Calculated properties

r²SCAN predicts that Fe2Ir3Sn (space group Cmmm) has a formation energy from the elements of -0.1 eV/atom.